Calculated properties

We ran revTPSS on a Zn_C center (2-fold site) in orthorhombic Mg₂C₃ (space group Pnnm) (1 in 24) (remark: doubtful: it includes the strain energy of another functional's geometry) and found that its substitution energy is 4.7 eV.
We ran r2SCAN+rVV10 on a Ni_Ir center in orthorhombic HfIrAl₂ (space group Cmcm) (1 in 8) (remark: doubtful: it includes the strain energy of another functional's geometry) and found that its substitution energy is 0.7 eV.
When Se substituting for S (site 1 of 3) in Ge2Sb4S3Te5 (space group Cm) (1 in 9) is calculated with optB88-vdW (remark: doubtful: it includes the strain energy of another functional's geometry), the substitution energy is 0.2 eV.
We ran LDA on Pd substituting for Ni in Ni3C (space group P6322) (1 in 18) (remark: doubtful: it includes the strain energy of another functional's geometry) and found that its substitution energy is 0.5 eV.
When a Hf_Nb center in hexagonal NbNiB (space group P6̄2m) (1 in 9) is calculated with HSE06 (remark: doubtful: it includes the strain energy of another functional's geometry), the substitution energy is 0.0 eV.
We ran r2SCAN on a N_As center (site 6 of 6) in monoclinic In₂Ga₂PAs₃ (space group Pm) (1 in 12) and found that its substitution energy is 1.7 eV.
When Ag substituting for Rh (site 1 of 2) in NbRh (space group Pmma) (1 in 12) is calculated with PET-MAD-S 1.6 (machine-learned potential), the substitution energy is 1.7 eV.
When a Sb_Pt center in triclinic TiSnPt₂Se₈ (space group P1̄) (1 in 4) is calculated with PET-OMAD-S (machine-learned potential) (remark: doubtful: it includes the strain energy of another functional's geometry), the substitution energy is 0.6 eV.
When S substituting for N (next to 3 Mo and 3 V) in TiVMo2N4 (space group P-6m2) (1 in 16) is calculated with optB88-vdW (remark: doubtful: it includes the strain energy of another functional's geometry), the substitution energy is 1.8 eV.
We ran WC on C substituting for O in RuO2 (space group Pa-3) (1 in 16) (remark: doubtful: it includes the strain energy of another functional's geometry) and found that its substitution energy is 4.7 eV.
We ran optB88-vdW on a Sb_Ir center in A15 V₃Ir (space group Pm3̄n) (1 in 8) (remark: doubtful: it includes the strain energy of another functional's geometry) and found that its substitution energy is 2.2 eV.
We ran SevenNet-0 (machine-learned potential) on a Cr_Fe center in tetragonal FeCo₂Ni (space group P4/mmm) (1 in 8) and found that its substitution energy is -0.1 eV.
When a P_Se center in tetragonal Y₂CdSe₄ (space group I4₁/amd) (1 in 16) is calculated with HSE06 (remark: doubtful: it includes the strain energy of another functional's geometry), the substitution energy is 3.1 eV.
We ran mBEEF on a Mn_Ir center in rhombohedral IrAlF₆ (space group R3̄) (1 in 4) (remark: doubtful: it includes the strain energy of another functional's geometry) and found that its substitution energy is -5.7 eV.
When a B_C center in trigonal Ti₂W₄CN₅ (space group P3m1) (1 in 4) is calculated with MACE-MPA-0 (machine-learned potential), the substitution energy is 1.0 eV.
When Lu substituting for Nb in fergusonite LaNbO4 (space group C2/c) (1 in 4) is calculated with vdW-DF2 (remark: doubtful: it includes the strain energy of another functional's geometry), the substitution energy is 3.5 eV.